We ran r²SCAN with HSE06 band edges on a chlorine interstitial defect in ZrO₂ [Pca2₁] (remark: a lower state may be missing; a charge may not be stable; the carriers may be the host's own; a further charge may be stable) and found that its lowest thermodynamically stable charge state is -4 e. When a rhodium-for-boron substitution in BN [F-43m] is calculated with r²SCAN with HSE06 band edges (remark: a charge may not be stable), the lowest thermodynamically stable charge state is -2 e. When a zinc-for-carbon substitution in Si₂CN₄ [Aea2] is calculated with DD-RSH-CAM (remark: a charge may not be stable; the carriers may be the host's own), the lowest thermodynamically stable charge state is -4 e. We ran hybrid DFT (HSE06) on interstitial Zn in MgAl2O4 spinel [Fd-3m] (remark: a lower state may be missing; a charge may not be stable; a further charge may be stable; this method missed its lab check) and found that its lowest thermodynamically stable charge state is -2 e. When a carbon interstitial defect in Ga₇AlAs₈ [F-43m] (alloy with an ordered atomic arrangement) is calculated with DD-RSH-CAM (remark: a lower state may be missing; a charge may not be stable; this method missed its lab check), the lowest thermodynamically stable charge state is -2 e. We ran r²SCAN with HSE06 band edges on a bromine-for-fluorine substitution in rhombohedral AlF₃ and found that its lowest thermodynamically stable charge state is 0.00 e. We ran hybrid DFT (HSE06) on a rhenium-for-indium substitution in InAl₃As₄ [P-43m] (alloy with an ordered atomic arrangement) and found that its lowest thermodynamically stable charge state is -1 e. When a silver interstitial defect in C-type Dy₂O₃ is calculated with hybrid DFT (HSE06) (remark: a lower state may be missing; the guest may have taken a host atom's site; the carriers may be the host's own; a charge may not be stable; a further charge may be stable; this method missed its lab check), the lowest thermodynamically stable charge state is -1 e. We ran r²SCAN+rVV10 with HSE06 band edges on Ru on Pb's site in galena (PbS) [Fm-3m] (remark: this method missed its lab check) and found that its lowest thermodynamically stable charge state is 0.00 e. When a bromine-for-nitrogen substitution in ScAl₇N₈ [Cm] (chemically ordered alloy, 2a site, 4 Al neighbors, mean bond length 1.94 Å) is calculated with hybrid DFT (HSE06) (remark: a charge may not be stable), the lowest thermodynamically stable charge state is -1 e. When a silver-for-aluminum substitution in Ga₃AlP₄ [P-43m] (alloy with an ordered atomic arrangement) is calculated with r²SCAN with HSE06 band edges, the lowest thermodynamically stable charge state is -2 e. We ran hybrid DFT (HSE06) on a carbon interstitial defect in Mg₃CdTe₄ [P-43m] (alloy with an ordered atomic arrangement) (remark: a lower state may be missing; this method missed its lab check) and found that its lowest thermodynamically stable charge state is -2 e.